When WRu2Pt [Fm-3m, cubic] is calculated with WC (remark: doubtful: it includes the strain energy of another functional's geometry), the formation energy is 0.2 eV/atom.

When GaBP2 [R3m] is calculated with GW (G0W0 from PBEsol), the calculated smallest direct gap is 1.960 eV.